Computed values

Within a collision-limit estimate on ωB97M(2)//PBE0-D3(BJ), the gas-phase reaction [Sr(Me-amd)2]2 → 2 Sr(Me-amd)2 (Me-amd: N,N'-dimethylacetamidinato) (remark: not checked against measurements) is found to have a common logarithm of an upper bound on the high-pressure-limit rate constant in s⁻¹ at 200 °C of -2.3, a common logarithm of an upper bound on the high-pressure-limit rate constant in s⁻¹ at 300 °C of 1.5 and a common logarithm of an upper bound on the high-pressure-limit rate constant in s⁻¹ at 400 °C of 4.1.
Within a collision-limit estimate on ωB97M(2)//PBE0-D3(BJ), the gas-phase reaction Nb(O)H3 → Nb(O)H2 + H (remark: not checked against measurements) is found to have a common logarithm of an upper bound on the high-pressure-limit rate constant in s⁻¹ at 200 °C of -14.6, a common logarithm of an upper bound on the high-pressure-limit rate constant in s⁻¹ at 300 °C of -9.1 and a common logarithm of an upper bound on the high-pressure-limit rate constant in s⁻¹ at 400 °C of -5.2.
Within a collision-limit estimate on ωB97M-V//PBE0-D3(BJ), the gas-phase reaction MoF5(OiPr) → MoF5 + OiPr (remark: not checked against measurements; unsure, as CCSD(T) disagrees) is found to have a common logarithm of an upper bound on the high-pressure-limit rate constant in s⁻¹ at 200 °C of -8.1, a common logarithm of an upper bound on the high-pressure-limit rate constant in s⁻¹ at 300 °C of -3.2 and a common logarithm of an upper bound on the high-pressure-limit rate constant in s⁻¹ at 400 °C of 0.2.
the gas-phase reaction SiCl3(NHtBu) → SiCl3 + NHtBu was studied in a collision-limit estimate on CCSD(T)//PBE0-D3(BJ) (remark: not checked against measurements), where its common logarithm of an upper bound on the high-pressure-limit rate constant in s⁻¹ at 200 °C equals -28.4, its common logarithm of an upper bound on the high-pressure-limit rate constant in s⁻¹ at 300 °C equals -19.9 and its common logarithm of an upper bound on the high-pressure-limit rate constant in s⁻¹ at 400 °C equals -14.0.
the gas-phase reaction SbMe2(NEtMe) → SbMe2 + NEtMe was studied in a collision-limit estimate on ωB97M-V//PBE0-D3(BJ) (remark: not checked against measurements), where its common logarithm of an upper bound on the high-pressure-limit rate constant in s⁻¹ at 200 °C equals -4.3, its common logarithm of an upper bound on the high-pressure-limit rate constant in s⁻¹ at 300 °C equals -0.1 and its common logarithm of an upper bound on the high-pressure-limit rate constant in s⁻¹ at 400 °C equals 2.8.
Within a collision-limit estimate on CCSD(T)//PBE0-D3(BJ), the gas-phase reaction GaF(OH)2 → Ga(OH)2 + F (remark: not checked against measurements) is found to have a common logarithm of an upper bound on the high-pressure-limit rate constant in s⁻¹ at 200 °C of -40.8, a common logarithm of an upper bound on the high-pressure-limit rate constant in s⁻¹ at 300 °C of -30.7 and a common logarithm of an upper bound on the high-pressure-limit rate constant in s⁻¹ at 400 °C of -23.6.
the gas-phase reaction Ru(CO)4(NMe3) → Ru(CO)4 + NMe3 was studied in a collision-limit estimate on ωB97M(2)//PBE0-D3(BJ) (remark: not checked against measurements), where its common logarithm of an upper bound on the high-pressure-limit rate constant in s⁻¹ at 200 °C equals 6.9, its common logarithm of an upper bound on the high-pressure-limit rate constant in s⁻¹ at 300 °C equals 9.1 and its common logarithm of an upper bound on the high-pressure-limit rate constant in s⁻¹ at 400 °C equals 10.7.
the gas-phase reaction Ti(iPr)4 → Ti(iPr)3 + iPr was studied in a collision-limit estimate on ωB97M(2)//PBE0-D3(BJ) (remark: not checked against measurements), where its common logarithm of an upper bound on the high-pressure-limit rate constant in s⁻¹ at 200 °C equals -6.8, its common logarithm of an upper bound on the high-pressure-limit rate constant in s⁻¹ at 300 °C equals -2.2 and its common logarithm of an upper bound on the high-pressure-limit rate constant in s⁻¹ at 400 °C equals 1.1.
Within a collision-limit estimate on ωB97M(2)//PBE0-D3(BJ), the gas-phase reaction Se(CF3)Cl → SeCl + CF3 (remark: not checked against measurements) is found to have a common logarithm of an upper bound on the high-pressure-limit rate constant in s⁻¹ at 200 °C of -9.4, a common logarithm of an upper bound on the high-pressure-limit rate constant in s⁻¹ at 300 °C of -4.6 and a common logarithm of an upper bound on the high-pressure-limit rate constant in s⁻¹ at 400 °C of -1.3.
the gas-phase reaction BCl(NMe2)2 → BCl(NMe2) + NMe2 was studied in a collision-limit estimate on ωB97M-V//PBE0-D3(BJ) (remark: not checked against measurements), where its common logarithm of an upper bound on the high-pressure-limit rate constant in s⁻¹ at 200 °C equals -31.8, its common logarithm of an upper bound on the high-pressure-limit rate constant in s⁻¹ at 300 °C equals -22.7 and its common logarithm of an upper bound on the high-pressure-limit rate constant in s⁻¹ at 400 °C equals -16.3.
Within a collision-limit estimate on PBE0-D3(BJ), the gas-phase reaction [Cd(OH)2]2 → 2 Cd(OH)2 (remark: not checked against measurements; a structure keeps a stray imaginary mode) is found to have a common logarithm of an upper bound on the high-pressure-limit rate constant in s⁻¹ at 200 °C of 3.1, a common logarithm of an upper bound on the high-pressure-limit rate constant in s⁻¹ at 300 °C of 5.6 and a common logarithm of an upper bound on the high-pressure-limit rate constant in s⁻¹ at 400 °C of 7.4.
the gas-phase reaction InH(NMe2)2 → In(NMe2)2 + H was studied in a collision-limit estimate on r2SCAN-D4//PBE0-D3(BJ) (remark: not checked against measurements), where its common logarithm of an upper bound on the high-pressure-limit rate constant in s⁻¹ at 200 °C equals -12.5, its common logarithm of an upper bound on the high-pressure-limit rate constant in s⁻¹ at 300 °C equals -7.4 and its common logarithm of an upper bound on the high-pressure-limit rate constant in s⁻¹ at 400 °C equals -3.8.
Within a collision-limit estimate on ωB97M(2)//PBE0-D3(BJ), the gas-phase reaction ScCp2F → ScCp2 + F (remark: not checked against measurements) is found to have a common logarithm of an upper bound on the high-pressure-limit rate constant in s⁻¹ at 200 °C of -51.9, a common logarithm of an upper bound on the high-pressure-limit rate constant in s⁻¹ at 300 °C of -39.9 and a common logarithm of an upper bound on the high-pressure-limit rate constant in s⁻¹ at 400 °C of -31.5.
Within a collision-limit estimate on ωB97M-V//PBE0-D3(BJ), the gas-phase reaction GaH2(tBu) → GaH2 + tBu (remark: not checked against measurements) is found to have a common logarithm of an upper bound on the high-pressure-limit rate constant in s⁻¹ at 200 °C of -10.9, a common logarithm of an upper bound on the high-pressure-limit rate constant in s⁻¹ at 300 °C of -5.9 and a common logarithm of an upper bound on the high-pressure-limit rate constant in s⁻¹ at 400 °C of -2.4.
Within a collision-limit estimate on ωB97M-V//PBE0-D3(BJ), the gas-phase reaction AlEt2Cl → AlEtCl + Et (remark: not checked against measurements) is found to have a common logarithm of an upper bound on the high-pressure-limit rate constant in s⁻¹ at 200 °C of -15.9, a common logarithm of an upper bound on the high-pressure-limit rate constant in s⁻¹ at 300 °C of -9.6 and a common logarithm of an upper bound on the high-pressure-limit rate constant in s⁻¹ at 400 °C of -5.1.
Within a collision-limit estimate on ωB97M-V//PBE0-D3(BJ), the gas-phase reaction Ba(Me-amd)2 → Ba(Me-amd) + Me-amd (Me-amd: N,N'-dimethylacetamidinato) (remark: not checked against measurements) is found to have a common logarithm of an upper bound on the high-pressure-limit rate constant in s⁻¹ at 200 °C of -22.8, a common logarithm of an upper bound on the high-pressure-limit rate constant in s⁻¹ at 300 °C of -15.4 and a common logarithm of an upper bound on the high-pressure-limit rate constant in s⁻¹ at 400 °C of -10.2.